Simulation summary

| Formula | Space group | System | Functional | Remark | Overall reaction energy per removed atom [eV] |
|---|---|---|---|---|---|
| GaF$_{3}$ (01$\bar{1}$2) facet at its site of sixfold coordination | - | reaction Ga* + 3 F* + 3 SiBr4(g) → Ga vacancy + GaBr3(g) + 3 SiFBr3(g) at a top Ga atom (originally bonded to 6 F), 2.01 nm² supercell | rev-vdW-DF2//r2SCAN+rVV10 | r2SCAN+rVV10 missed its lab check on which materials etch | 0.65 |
| fluorinated β-Ga2O3(010), with 11.6 F per nm² | - | reaction Ga* + 3 F* + NH3(g) → Ga vacancy + GaF2(NH2)(g) + HF(g) at a top Ga atom (originally bonded to 3 F and 2 O), 1.37 nm² cell | rev-vdW-DF2//r2SCAN+rVV10 | r2SCAN+rVV10 missed its lab check on which materials etch; the surface is metastable, as it has a lower form | 4.21 |
| fluorinated α-Al2O3(0001), with 15.3 F per nm² | - | reaction Al* + 3 F* + 3 CH3COOH(g) → Al vacancy + Al(CH3COO)3(g) + 3 HF(g) at a top Al atom (originally bonded to 3 O and 3 F), 1.37 nm² cell | RPBE//r2SCAN+rVV10 | r2SCAN+rVV10 missed its lab check on which materials etch | 2.62 |
| fluorine-terminated m-ZrO$_{2}$($\bar{1}$11) with a F surface density of 18.0 nm⁻² | - | reaction Zr* + 4 F* + 2 CH3OH(g) → Zr vacancy + ZrF2(OCH3)2(g) + 2 HF(g) at a top Zr atom (originally bonded to 6 F; already out on the surface, 6.4 Å from its lattice site), surface: rebuilt, cell area: 1.33 nm² | HSE06-D3(BJ)//r2SCAN+rVV10 | r2SCAN+rVV10 missed its lab check on which materials etch; the surface has many rebuilt forms, and lower ones may exist; the surface is metastable, as it has a lower form | 3.19 |
| 5-coordinate surface site on α-AlF$_{3}$(01$\bar{1}$2) | - | reaction Al* + 3 F* + 2 Hacnac(g) → Al vacancy + AlF(acnac)2(g) + 2 HF(g) (acnac = 4-iminopent-2-en-2-olate) at a top Al atom (originally bonded to 5 F), 1.92 nm² supercell | r2SCAN+rVV10 | this method missed its lab check on which materials etch | 4.79 |
| (111) crystal plane of beta-phase PbF$_{2}$, as a surface | - | reaction Pb* + 2 F* + 2 Sn(acac)2(g) → Pb vacancy + Pb(acac)2(g) + 2 SnF(acac)(g) at a top Pb atom (originally bonded to 7 F), 1.35 nm² supercell | ωB97M-V//r2SCAN+rVV10 | r2SCAN+rVV10 missed its lab check on which materials etch; may include a rearrangement of the surface; the vacancy's form may be peculiar to r2SCAN+rVV10 | 2.14 |
| surface-fluorinated rutile-type SnO$_{2}$(110) with an areal F density of 9.3 nm⁻² | - | reaction Sn* + 4 F* + 2 NH3(g) → Sn vacancy + SnF2(NH2)2(g) + 2 HF(g) at a top Sn atom (originally bonded to 5 O and 1 F), 1.29 nm² supercell | RPBE//r2SCAN+rVV10 | r2SCAN+rVV10 missed its lab check on which materials etch; sensitive to the slab's thickness | 3.47 |
| LaCl3(10-10) | - | reaction La* + 3 Cl* + Htfac(g) → La vacancy + LaCl2(tfac)(g) + HCl(g) (tfac = trifluoroacetylacetonate) at a top La atom (originally bonded to 8 Cl), 1.96 nm² cell | r2SCAN+rVV10 | this method missed its lab check on which materials etch | 4.39 |
| (100)-oriented HfF$_{4}$ surface | - | reaction Hf* + 4 F* + 2 NH3(g) → Hf vacancy + HfF2(NH2)2(g) + 2 HF(g) at a top Hf atom (originally bonded to 6 F), 1.52 nm² supercell | HSE06-D3(BJ)//r2SCAN+rVV10 | r2SCAN+rVV10 missed its lab check on which materials etch | 5.48 |
| ($\bar{1}$11)-oriented HfF$_{4}$ surface | - | reaction Hf* + 4 F* + Hacac(g) → Hf vacancy + HfF3(acac)(g) + HF(g) at a top Hf atom (originally bonded to 6 F), 1.78 nm² supercell | HSE06-D3(BJ)//r2SCAN+rVV10 | r2SCAN+rVV10 missed its lab check on which materials etch | 2.50 |
| (110)-oriented CuCl surface | - | reaction Cu* + Cl* + THF(g) → Cu vacancy + CuCl(THF)(g) at a top Cu atom (originally bonded to 3 Cl), 1.60 nm² supercell | ωB97M-V//r2SCAN+rVV10 | not checked against measurements; the whole slab distorted, so it may not be the real surface | 1.33 |
| bulk solid phase of CrF$_{3}$ | R-3c | etch reaction CrF3(s) + 2 HCl(g) → CrFCl2(g) + 2 HF(g) | HSE06-D3(BJ)//r2SCAN+rVV10 | only r2SCAN+rVV10 has a lab check's verdict | 3.02 |
| CoCl$_{2}$(10$\bar{1}$4) with a single extra CoCl$_{2}$ formula unit | - | reaction Co* + 2 Cl* + 2 NMe3(g) → CoCl2(NMe3)2(g) at the added Co atom (originally bonded to 4 Cl), 1.49 nm² supercell | RPBE//r2SCAN+rVV10 | not checked against measurements; its electronic state is in doubt | -1.08 |
| CdF2(111) | - | reaction Cd* + 2 F* + Hacac(g) → Cd vacancy + CdF(acac)(g) + HF(g) at a top Cd atom (originally bonded to 7 F), 1.50 nm² cell | r2SCAN+rVV10 | this method missed its lab check on which materials etch | 4.41 |